First-principles data

compound, case, method, remark, result
m-HfO2 (space group P21/c) with substitutional Y at 3.12% of cation sites and F at 1.56% of anion sites, "stress-free, one quasi-random Hf31YO63F cell", LDA, -, "average clamped static dielectric constant 17.3; smallest principal static relative permittivity, strain-clamped 14.2; ε2^S (static, ε1^S ≤ ε2^S ≤ ε3^S, principal values) 18.0; largest principal static εr at constant strain 19.7"
m-HfO2 (space group P21/c) with substitutional Gd at 12.5% of cation sites and F at 6.25% of anion sites, "stress-free, one quasi-random Hf28Gd4O60F4 cell", PBEsol, -, "average clamped static dielectric constant 17.7; smallest principal static relative permittivity, strain-clamped 15.0; ε2^S (static, ε1^S ≤ ε2^S ≤ ε3^S, principal values) 18.4; largest principal static εr at constant strain 19.5"
"vacancy-compensated P42/nmc ZrO2 with 6.25 cation% Al and 1.56% of the O sites empty (dopants filling adjacent cation layers in sequence, layer normal along c of the polar phase)", "stress-free, Zr30Al2O63 cell", LDA, the same calculation in r2SCAN+rVV10 missed its lab check, "average clamped static dielectric constant 36.2; smallest principal static relative permittivity, strain-clamped 21.8; ε2^S (static, ε1^S ≤ ε2^S ≤ ε3^S, principal values) 41.5; largest principal static εr at constant strain 45.4"
"SrTiO3 (perovskite, 8 f.u. cell, 1 Ba in place of Sr, 1 Zr in place of Ti)", "one quasi-random cell, stress-free, space group R3, pseudocubic axes a ≤ b ≤ c, single domain at 0 K and fixed strain", PBEsol, "the same calculation in r2SCAN+rVV10 missed its lab check; the cell is polar, so this may be a frozen ferroelectric's response; omits the quantum motion that keeps real SrTiO3 non-polar", isotropic average of the static dielectric tensor 83.6; static dielectric constant along a 83.6; static κ along the b axis 83.6; static dielectric constant along c 83.6